Computed values

Fe3CoB2 in Fmm2, under biaxial strain of +0.8% in the (010) plane | PET-OMat-S (machine-learned potential) | energy relative to the unstrained cell 1.506 meV/atom | mean in-plane stress, positive in tension 3.361 GPa
PbMg2SeTe2 in Imm2, +2% uniaxial strain along [010] | DFT-PBEsol | energy relative to the unstrained cell 0.753 meV/atom | uniaxial stress, positive in tension 0.341 GPa
NbW2MoSe8 in Pmm2, under uniaxial strain of -2.4% in the [001] direction | PBE+D3(BJ) | energy relative to the unstrained cell 6.714 meV/atom | uniaxial stress, positive in tension -4.476 GPa
MoSSe in P-3m1, under uniaxial strain of +3% in the [0001] direction | PET-OMAD-S+D3(BJ) (machine-learned potential) | energy relative to the unstrained cell 3.592 meV/atom | uniaxial stress, positive in tension 2.030 GPa
Ta2GaC MAX phase, uniaxially strained by +1% along [0001], zero transverse strain | PET-MAD-S 1.6 (machine-learned potential) | energy relative to the unstrained cell 1.257 meV/atom | uniaxial stress, positive in tension 2.855 GPa
MoSeTe in R3m, +2.4% biaxial strain in the (0001) plane | DFT (LDA) | energy relative to the unstrained cell 14.34 meV/atom | mean in-plane stress, positive in tension 4.223 GPa
Hf3Ti2Ga3 in P63/mcm, under biaxial strain of -1.6% in the (0001) plane | PET-OMat-S (machine-learned potential) | energy relative to the unstrained cell 9.190 meV/atom | mean in-plane stress, positive in tension -5.190 GPa
Sr2TiNbO6 in P4/mmm, -3% biaxial strain in the (001) plane, other dimensions held | PET-OMat-S (machine-learned potential) | energy relative to the unstrained cell 33.47 meV/atom | mean in-plane stress, positive in tension -15.03 GPa